Calculated properties

| Compound | Space group | System | Method | Remark | Result |
|---|---|---|---|---|---|
| non-crystalline SiO2 with 4.1 surface OH groups per square nanometer | - | reaction OH* + EtSH → SEt* + H2O (EtSH = ethanethiol), supercell area 1.45 nm², p_gas = 10 Pa | transition-state theory on HSE06-D3(BJ)//r2SCAN+rVV10 | r2SCAN+rVV10 missed its lab check on sticking probabilities; one patch of a glass that a learned potential made; the slab has a lower form | Arrhenius activation energy of the reaction from the adsorbed state (250 °C) 1.81 eV; log10 of the rate constant of the reaction from the adsorbed state in s⁻¹ (250 °C) -6.0; log10 of the reverse rate constant in s⁻¹ (250 °C) 7.2; log10 of the reaction probability per collision (250 °C) -14.5 |
| NbCl5 adsorbed on Ru(0001), with a full layer of H in fcc hollows | - | coverage 0.99 per nm², intact | r2SCAN+rVV10 | not checked against measurements | adsorption energy (negative if bound) -0.62 eV |
| m-hafnium oxide | - | Ni substituting for Hf (Ni_Hf), charge +2, spin 1, about C1 symmetry, nucleus: O with 3 Hf at 2.14 to 2.20 Å, 2.58 Å from the atom with the most spin | r2SCAN on HSE06 geometries | a lower, rearranged state exists; in a test radical the isotropic part was over 25% off the all-electron value | isotropic ¹⁷O hyperfine coupling a -44.2 MHz; axial ¹⁷O hyperfine coupling b (A∥ = a + 2b) -53.9 MHz |
| reaction Ir(acac)3(g) + Al(CH3CH(CH2)CH3)3(g) → IrAl(s) + 9/2 CH2CCHCCH(g) + 3/2 CO2(g) + 3 CO(g) + 15 H2(g) | - | acac: acetylacetonate | r2SCAN+rVV10//rev-vdW-DF2 | this method missed its lab check, putting depositions too far uphill | electronic reaction energy 29.09 eV; reaction free energy with each gas at 1 bar (200 °C) 9.93 eV; reaction free energy with each gas at 1 bar (300 °C) 6.74 eV; reaction free energy with each gas at 1 bar (400 °C) 3.52 eV |
| a free-standing (011) film of 8 cation layers cut from polar orthorhombic (Pca21) Hf0.5Zr0.5O2 | - | polar axis c, Hf and Zr in alternate planes, with 1 H2O taken up on each face per 37 Å² cell | r2SCAN+rVV10 | not checked against measurements; it may have no barrier to the lower form; sensitive to the arrangement of H; only metastable | vacuum level at the polarization's positive face minus that at its negative face -2.01 eV |
| amorphous Ta2O5 with 4.7 OH per nm² | - | Mo(CO)6 adsorbed, 1.27 nm² cell, gas at 10 Pa | transition-state theory on r2SCAN+rVV10 | not checked against measurements; one patch of a glass that a learned potential made; the slab has a lower form | log10 of the equilibrium fractional coverage by the intact molecule, ignoring reactions (250 °C) -6.3 |
| a-InGaZnO (In:Ga:Zn = 2:1:3) | - | O atom (bonded to 2 In and 2 Zn at 1.97 to 2.22 Å), melt-quench model no. 1, without defects | r2SCAN meta-GGA | such values missed their lab check; a learned potential made the glass | quadrupole coupling C_Q of ¹⁷O -2.46 MHz; field-gradient asymmetry η 0.61 |
| NH2NH* → NHNH* + H* on Rh(111) precovered with 11.9 F/nm² | - | slab area 1.01 × 10⁻¹⁴ cm² per cell | r2SCAN+rVV10//rev-vdW-DF2 | the same calculation in rev-vdW-DF2 missed its lab check on clean surfaces' barriers; the barrier may be too high, as the path starts above the reactants' lowest state; the slab's lower magnetic state isn't used | activation barrier from the adsorbed reactant 2.79 eV; reverse activation barrier from the separately adsorbed products 1.50 eV; energy of the transition state less that on the clean surface, both relative to the gas 0.95 eV |
| aqueous cleavage of the Sn-O bond of Sn(OH)3-OIn(OH)2(H2O) (a cluster model of an oxide of In, Ga, Zn or Sn, such as IGZO or ITO) by HF | - | extra explicit waters: 3, etchant: 1 M, path: new group binds to the metal first | r2SCAN-D4/SMD//B3LYP-D4 | this method missed its lab check; the change with temperature is unreliable; the metal has fewer neighbors than in many solids, so may react far more easily than its film; the metal may hold too few waters; ωB97M-V's barriers on metals are below measured ones; forms with a further bridge, which can be much lower, were left out | log10 of the Eyring rate per bond in s⁻¹ (80 °C, 1 mol/L of etchant) 4.9 |
| pseudomorphic palladium on niobium (110) | - | - | GGA-PBEsol | the same calculation in r2SCAN+rVV10 missed its lab check on wetting | energy per atom to add monolayer 1 from the unstrained bulk metal (negative if it wets) -0.91 eV; energy per atom to add monolayer 2 from the unstrained bulk metal 0.31 eV; energy per atom to add monolayer 3 from the unstrained bulk metal 0.18 eV; change in surface energy from the first monolayer, against the bulk metal -1.92 J/m²; binding energy per atom of the first monolayer against free atoms (positive if bound) 5.35 eV; energy per atom to bury the first monolayer under the substrate's top layer 0.71 eV |
| 4H-SiC | P63mc | N on C's site next to P on Si's site, in its lowest form at each charge | HSE06 hybrid DFT | the pair may not be bound; not checked against measurements | relaxation volume (charge +2, Fermi level at the valence band top) -4.8 Å³; relaxation volume (charge +2, Fermi level at the conduction band bottom) -4.1 Å³; slope of the formation energy with tensile biaxial strain in the (001) plane (charge +2, Fermi level at the valence band top) 52 meV/%; slope of the formation energy with tensile strain under uniaxial stress along [100] (charge +2, Fermi level at the valence band top, minimum over orientations) 19 meV/%; slope of the formation energy with tensile strain under uniaxial stress along [100] (charge +2, Fermi level at the valence band top, maximum over orientations) 21 meV/% |
| monoclinic gallium oxide | - | Li substituting for Ga next to an O vacancy (Li_Ga–V_O), lowest-energy configuration for each charge state | HSE06 hybrid DFT | the supercell may bias an open shell's anisotropy; not checked against measurements | change in formation energy at a hydrostatic volume change of -1.5% (charge +2, Fermi level at the valence band top) 85 meV; change in formation energy at a hydrostatic volume change of +1.5% (charge +2, Fermi level at the valence band top) -100 meV; change in formation energy at -2% biaxial strain in the (001) plane (charge +2, Fermi level at the valence band top) 202 meV; change in formation energy at +2% biaxial strain in the (001) plane (charge +2, Fermi level at the valence band top) -182 meV; change in formation energy at -1% strain under uniaxial stress along [100] (charge +2, Fermi level at the valence band top) 36 meV; change in formation energy at +1% strain under uniaxial stress along [100] (charge +2, Fermi level at the valence band top) -45 meV |
| an O vacancy near the interface of amorphous Al2O3 on bixbyite In2O3(001) | - | 1.2 Å into the amorphous Al2O3 from interface 1, at a site bonded to 2 Al + 1 In, Fermi level at the VBM of bixbyite In2O3, against O2 molecules | r2SCAN meta-GGA | one site in one model; a lower structure may be missing; not checked against measurements | formation energy (charge +2) -0.26 eV |
| model ruthenium native oxide, disordered RuO2 on Ru(0001), OH density 3.8 per nm² | - | 1.57 nm² of surface per supercell | r2SCAN+rVV10 | a structure isn't fully relaxed; one patch of a glass that a learned potential made; the reference surface relaxed to a lower form | work function 5.43 eV |
| amorphous In-Ga oxide (In:Ga = 1:1) | - | Ga atom (neighbours O at 1.82, 1.86, 1.92 and 1.93 Å; nearest metal Ga at 2.93 Å; 1.76 Å from the defect) at an O vacancy (charge +1; the missing O was bonded to 3 Ga; nearest metals Ga at 1.8 Å, Ga at 2.0 Å, Ga at 2.5 Å, In at 3.4 Å and Ga at 3.9 Å) | HSE06 on r2SCAN geometries | not checked against measurements; a learned potential made the glass; it may ionize in a larger cell; this method's Ga and In couplings were 30 to 70% too small in two measured radicals; the isotropic part lacks core polarization; this form is never the stable one in HSE06 | isotropic ⁶⁹Ga hyperfine coupling 96.0 MHz; principal ⁶⁹Ga hyperfine value (smallest in size) 89.0 MHz; principal ⁶⁹Ga hyperfine value (middle in size) 90.0 MHz; principal ⁶⁹Ga hyperfine value (largest in size) 109 MHz |
| the gas-phase reaction TeH(hmds) → Te + SiMe3(NHSiMe3) | - | hmds: bis(trimethylsilyl)amido | r2SCAN-D4//PBE0-D3(BJ) | not checked against measurements; the products need a change of spin | activation enthalpy at 298 K (one step) 128.5 kJ/mol |
| bare (010) surface of NiSi (space group Pnma, b < a and b < c) | - | surface Ni atom (bonded to 4 Si, and to Cl of the adsorbate; 0.2 Å above the adsorbate-free surface's top heavy atom; one of 2 alike) beside intact adsorbed SiH2Cl2, coverage 0.89 × 10¹⁴ cm⁻² | PBEsol ΔSCF on r2SCAN+rVV10 geometries | its lab check passed, but had no case like this; the thin slab distorts; the surface is metastable, as it has a lower form; its calibration, in a metal, may not carry over; at best metastable, as a reacted form is lower | core-level Ni 2p3/2 binding energy (from the Fermi level, calibrated to one measured line) 852.83 eV |
| C | Fd-3m | H on C's site, charge -1, 2 unpaired electrons, H relaxed off the site, no free-carrier scattering, 1e20 defects/cm³ | PBEsol (partly with r2SCAN force constants) + T-matrix and Boltzmann transport | the same calculation in r2SCAN missed its lab check on dopants that give free carriers; leaves out scattering by the defect's spin or reorientation; from a small supercell, whose images affect the defect strongly | reduction of the lattice thermal conductivity at 300 K 65 %; added thermal resistivity at 300 K 0.79 m K/kW |
| amorphous indium zinc oxide with an atomic In:Zn ratio of 1:3 | - | Zn atom (bonded to 4 O; 3.71 Å from the defect) at an O vacancy holding one H (charge +1; as H on metal; the missing O was bonded to 4 Zn; nearest metals Zn at 1.7 Å, Zn at 2.0 Å, Zn at 2.4 Å, Zn at 2.6 Å and Zn at 3.4 Å) | r2SCAN meta-GGA | such values missed their lab check; a learned potential made the glass; includes a lasting rearrangement of the glass; the sign means little, as η is near 1 | quadrupole coupling C_Q of ⁶⁷Zn 20.6 MHz; field-gradient asymmetry η 0.92 |
| an isolated pair of neutral Lu and Hf atoms | - | lowest electronic state found, the interaction energy over the bare nuclei's repulsion | scalar-relativistic r2SCAN | not checked against measurements | screening function (0.4 Å apart) 0.0529; screening function (0.45 Å apart) 0.0412; screening function (0.5 Å apart) 0.0324; screening function (0.6 Å apart) 0.0199; screening function (0.7 Å apart) 0.0124; screening function (0.8 Å apart) 0.00800 |
| amorphous Si3N4 with surface densities of 4.3 NH2 and 4.3 NH per nm² | - | reaction [C5H7O2]* + WCl5 → Cl* + [C5H7O2]WCl4 at a full inhibitor layer of acetylacetone (enol) (bound by Hacac + NH2* → C5H7O2* + NH3; 3.4 per nm²), less one molecule per cell,, 1.16 nm² of surface per supercell | r2SCAN+rVV10 | not checked against measurements; its edge-sharing tetrahedra may be unusually reactive; one patch of a glass that a learned potential made; the slab has a lower form | transition-state energy (relative to the separated reactants) 1.81 eV; activation barrier (from the adsorbed state) 3.53 eV; reaction energy (from the separated reactants to the adsorbed products) -0.31 eV; reaction energy (from the separated reactants to the separated products) -1.02 eV |
| reduced-density amorphous InGaZnO4 (ρ = 5.24 g cm⁻³) | - | O atom (bonded to 1 In and 2 Zn; to 1 In, 1 Ga and 2 Zn without the defect; 3.12 Å from the defect) at an O vacancy (charge 0; the missing O was bonded to 1 In, 2 Ga and 1 Zn; nearest metals Zn at 1.7 Å, Ga at 1.8 Å, Ga at 1.9 Å, In at 2.5 Å and Zn at 3.7 Å) | r2SCAN meta-GGA | such values missed their lab check; a learned potential made the glass | quadrupole coupling C_Q of ¹⁷O 4.94 MHz; field-gradient asymmetry η 0.18 |
| nitrided SiO2 on (110) silicon | - | Si atom (bonded to 3 Si at 2.35 to 2.37 Å; 0.0 Å from the defect's centre; 0.6 Å into the Si from the interface) at a Si dangling bond (backed by three Si, a centre of the Pb family) (charge -1; 0.6 Å into the Si from the interface) in a stack | HSE06 hybrid DFT | one small model of the interface | intrinsic-atomic-orbital (IAO) charge of Si (ground state) -0.33 e |
| one adsorbed Ir atom on an Al(111) substrate | - | - | r2SCAN+rVV10 | this method missed its lab check on barriers; the adatom is metastable, as it's lower once it enters or rearranges the surface | hopping diffusion barrier in the easiest direction 0.188 eV; barrier for exchange with a surface atom 0.259 eV |
| gas-phase oxidative addition Mo(CH2CHCH2)Cp(CO) + Si2H6 → Mo(CH2CHCH2)(SiH3)2Cp(CO) | - | - | ωB97M-V//ωB97X-D3(BJ) | this method missed its lab check on activation energies; part of the path wasn't followed, so the barrier may be higher | transition-state enthalpy at 298 K (relative to the separated reactants, singlet path, step 2 of 2) -126.9 kJ/mol |
| loss of one H atom from adsorbed CH3CCH to the Cu(111) surface, leaving CH3CC* and H* | - | - | r2SCAN+rVV10//rev-vdW-DF2 | the same calculation in rev-vdW-DF2 missed its lab check | activation barrier from the adsorbed reactant 1.72 eV; energy of the transition state relative to the gas-phase reactant -0.07 eV |
| a Si dangling bond (backed by two N and one O) near the interface of Si4O5N2 on Si(001) | - | 4.1 Å into the amorphous Si4O5N2 from interface 1, total charge 0, reaction: Si-F + H2O → Si-OH + HF | HISS | one path at one site in one model; an end point may not be fully relaxed; not checked against measurements | forward barrier 1.82 eV |
| As(OH)⁺ + O + 2e⁻ channel in electron ionization of gaseous AsO(OH) | - | - | B2GP-PLYP-D3(BJ)//ωB97X-D3(BJ) | not checked against measurements | thermochemical threshold energy at 0 K 13.97 eV |
| HCl* + O* → OH* + Cl* on the silicon-terminated (110) surface of Mo5Si3 | - | - | harmonic transition-state theory on optB88-vdW//rev-vdW-DF2 | the same calculation in rev-vdW-DF2 missed its lab check on barriers | log10 of the forward rate constant in s⁻¹ (200 °C, per site at unit coverages) 10.7; log10 of the forward rate constant in s⁻¹ (300 °C, per site at unit coverages) 10.8; log10 of the forward rate constant in s⁻¹ (400 °C, per site at unit coverages) 10.9; log10 of the backward rate constant in s⁻¹ (300 °C, per site at unit coverages) 2.9 |
| GaAl7N8 | Cm | P on Ga's site, an ordered alloy | HSE06 hybrid DFT | - | distance from the P atom to its nearest neighbour, N (charge +2) 1.69 Å; displacement of the P atom from the lattice site (charge +2) 0.00 Å; distance from the P atom to its nearest neighbour, N (charge 0) 1.77 Å; displacement of the P atom from the lattice site (charge 0) 0.10 Å |
| pair of neutral O and Ne atoms in vacuum | - | lowest-energy electronic solution found, head-on encounter, energy as E_CM | scalar-relativistic CCSD(T) | not checked against measurements | distance of closest approach (at 1000 eV) 0.2803 Å; distance of closest approach (at 3000 eV) 0.1554 Å |
| the aqueous cleavage of the Si-O bond of SiH3-OSiH3 (a cluster model of hydrogen silsesquioxane) by HF | - | 3 further explicit waters, etchant at 1 mol/L, associative path | ωB97M-V/C-PCM//B3LYP-D4 | this method missed its lab check; the change with temperature is unreliable | log10 of the Eyring rate per bond in s⁻¹ (80 °C, 1 mol/L of etchant) 2.2 |